Computed values

According to PBEsol, rhombohedral Al8As5P3 in R3m has an energy of formation of -0.5 eV per atom.